Task: estimate the N12 result for the (110) surface plane of Ti2Zr2HfN5 in #107 (4.4 Å slab) (remark: doubtful: it includes the strain energy of another functional's geometry).
Answer: surface energy 1.47 J m-2

Task: estimate the MGGAC result for the (10-10) surface of Hf3RhCo2Al3 in P-62m (17.8 Å film).
Answer: calculated VBM–CBM gap 0.00 eV

Q: What does PET-OMat-S (machine-learned potential) give for Bi2Ni2ZrMg in #122?
A: The volume per atom is 20.4 Å^3/atom.

Task: estimate the GGA-PBEsol result for a substitutional Nb impurity at the Ti site in TiMg2O4 in #55 (1 out of 4) (remark: doubtful).
Answer: energy of substitution 1.80 eV

Task: estimate the AM05 result for the (10-10) surface plane of rhombohedral BiBaO3 in #148 (3.6 Å slab) (remark: doubtful: it includes the strain energy of another functional's geometry).
Answer: surface energy 0.68 J m-2

Q: What does r2SCAN+SOC give for a substitutional Ge impurity at the Al site (site 4 of 4) in Al8Mg3Ca in #156 (1 out of 24) (remark: doubtful: it includes the strain energy of another functional's geometry)?
A: The energy of substitution is 0.06 eV.

Q: What does WC give for a neutral Y-on-Sc antisite defect (site 5 of 6) in GaSc6YN8 in #25 (32-atom simulation cell, with respect to the elemental phases) (remark: doubtful: it includes the strain energy of another functional's geometry)?
A: The formation energy E_f is 1.08 eV.

Q: What does PBEsol+DMFT give for a 2D form of CrS2 in #160 (1L)?
A: The largest persistent d-electron local moment in the paramagnet is 0.058 μB and the maximum instantaneous local moment of a d shell is 1.914 μB.